Task: estimate the GGA-PBEsol result for a neutral Rh vacancy defect (12-fold site) in Rh$_3$PtGa$_2$ [P2/m, monoclinic] (cell size N$_{atoms}$ = 24).
Answer: density of states within about 0.4 eV of the Fermi level 0.721 states/eV per atom

Task: estimate the r²SCAN result for a neutral Se vacancy defect (next to 4 Mo) in Mo$_6$AgSe$_8$ Chevrel phase (cell size N$_{atoms}$ = 30).
Answer: density of states within about 0.4 eV of the Fermi level 0.514 states/eV per atom

Q: What does r²SCAN give for ordered AlAs$_{0.5}$Sb$_{0.5}$ [Amm2, orthorhombic]?
A: The density of states within about 0.4 eV of the Fermi level is 0.313 states/eV per atom.

Task: estimate the GGA-PBEsol result for Al on the Si site in La$_3$Pd$_2$Si$_2$N$_3$ [I4/mmm, tetragonal] (1 out of 10).
Answer: density of states within about 0.4 eV of the Fermi level 0.333 states/eV per atom

Q: What does HSE give for Nb on the Hf site in Heusler HfNi$_2$Sn (1 out of 8)?
A: The density of states within about 0.4 eV of the Fermi level is 0.304 states/eV per atom.

Task: estimate the HSE12s+SOC result for ZrNiB4 [Cmmm].
Answer: density of states within about 0.4 eV of the Fermi level 0.197 states/eV per atom

Q: What does HSE give for a neutral Sr vacancy defect in Sr$_4$Au$_3$Bi [I4/mmm, tetragonal] (cell size N$_{atoms}$ = 32)?
A: The density of states within about 0.4 eV of the Fermi level is 0.371 states/eV per atom.

Task: estimate the HSE result for Si on the In site in MgZr$_4$InC$_2$ [P-6m2, hexagonal] (1 out of 4).
Answer: density of states within about 0.4 eV of the Fermi level 0.395 states/eV per atom

Task: estimate the HSE result for RhCo$_3$Ni$_2$Al$_6$ [C2/m, monoclinic].
Answer: density of states within about 0.4 eV of the Fermi level 0.206 states/eV per atom, spin polarisation near the Fermi level 22.80 % and largest spin moment on one atom 1.381 μB

Task: estimate the HSE result for Co4PtNi8 [C2/m].
Answer: density of states within about 0.4 eV of the Fermi level 0.337 states/eV per atom, spin polarisation near the Fermi level -38.48 % and largest spin moment on one atom 2.262 μB

Q: What does HSEsol give for a neutral V vacancy in Ti2VMo5 [I4/mmm] (32-atom cell)?
A: The density of states within about 0.4 eV of the Fermi level is 0.791 states/eV per atom.

Q: What does HSE give for a neutral Ta-on-Ni antisite in TaNi [P4/mmm] (32-atom cell)?
A: The density of states within about 0.4 eV of the Fermi level is 0.730 states/eV per atom.